DFT results

Au2ZrCl6 (P-3m1) by PBEsol -> highest Gamma-point phonon wavenumber of the calculated cell 354.6 cm⁻¹
Bi₃SbTe₆ (Pm) by rVV10 -> highest Gamma-point phonon wavenumber of the calculated cell 140.9 cm⁻¹, Sb₂Te₃–Bi₂Te₃ mixing energy (R3̄m endmembers as reference) 0.996 meV/atom
Ca₃NP (P6₃/mmc) by LDA -> highest Gamma-point phonon wavenumber of the calculated cell 671.9 cm⁻¹
Zn3CdAs8 (P-3m1) by MACE-MPA-0 (machine-learned potential) -> highest Gamma-point phonon wavenumber of the calculated cell 160.2 cm⁻¹, CdAs₂–ZnAs₂ mixing energy (P3̄m1 endmembers as reference) 8.988 meV/atom
Rb₃AuC₄N₄ (R3c) by r²SCAN -> highest Gamma-point phonon wavenumber of the calculated cell 2141 cm⁻¹
SrSbAs₂ (C2/m) by PBEsol -> highest Gamma-point phonon wavenumber of the calculated cell 226.6 cm⁻¹, SrSb₃–SrAs₃ mixing energy (C2/m endmembers as reference) 14.93 meV/atom
TaSn (I4/mmm) by PET-OMat-S (machine-learned potential) -> highest Gamma-point phonon wavenumber of the calculated cell 171.7 cm⁻¹
Si2SnGe (Fmm2) by GFN1-xTB (tight binding) -> highest Gamma-point phonon wavenumber of the calculated cell 468.3 cm⁻¹
CaMgSeS (Amm2) by HSE06 -> highest Gamma-point phonon wavenumber of the calculated cell 354.4 cm⁻¹
HfPd₂Pt (P4/mmm) by PET-OMAD-S (machine-learned potential) -> highest Gamma-point phonon wavenumber of the calculated cell 199.7 cm⁻¹, HfPd₃–HfPt₃ mixing energy (Pm3̄m endmembers as reference) -18.09 meV/atom
GaVO4 (C2/m) by HSE06 -> highest Gamma-point phonon wavenumber of the calculated cell 1012 cm⁻¹
Cs₂ThCl₄I₂ (C2/m) by r²SCAN -> highest Gamma-point phonon wavenumber of the calculated cell 283.0 cm⁻¹
CdMg₄STe₄ (Imm2) by MACE-MPA-0 (machine-learned potential) -> highest Gamma-point phonon wavenumber of the calculated cell 312.5 cm⁻¹
ZrPdGa (Cm) by PET-OMat-S (machine-learned potential) -> highest Gamma-point phonon wavenumber of the calculated cell 214.5 cm⁻¹
rock salt SrS by PBEsol -> highest Gamma-point phonon wavenumber of the calculated cell 217.4 cm⁻¹
CuAl2-type Ta₂Ni (I4/mcm) by MACE-MPA-0 (machine-learned potential) -> highest Gamma-point phonon wavenumber of the calculated cell 244.6 cm⁻¹
Ta₂W₂Cu (I4/mmm) by MACE-MPA-0 (machine-learned potential) -> highest Gamma-point phonon wavenumber of the calculated cell 168.8 cm⁻¹
Al4N2PAs (I-4) by CHGNet 0.3.0 (machine-learned potential) -> highest Gamma-point phonon wavenumber of the calculated cell 458.9 cm⁻¹
SrTiO₃ (Pnma), keeping the CaTiO₃ lattice by PBEsol -> highest Gamma-point phonon wavenumber of the calculated cell 900.4 cm⁻¹
MoGe₂ (P6₂22) by r²SCAN -> highest Gamma-point phonon wavenumber of the calculated cell 251.0 cm⁻¹
Cu3Au-type PtCu₃ by EAM (force field) -> highest Gamma-point phonon wavenumber of the calculated cell 280.2 cm⁻¹
AlSeCl (P3m1) by rVV10 -> highest Gamma-point phonon wavenumber of the calculated cell 539.8 cm⁻¹
HfZrO₄ (Pmn2₁) by r²SCAN -> highest Gamma-point phonon wavenumber of the calculated cell 698.5 cm⁻¹, HfO₂–ZrO₂ mixing energy (Pnma endmembers as reference) 0.415 meV/atom
Ga₂BN₂As (Imm2) by PET-MAD-S 1.6+D3(BJ) (machine-learned potential) -> highest Gamma-point phonon wavenumber of the calculated cell 824.9 cm⁻¹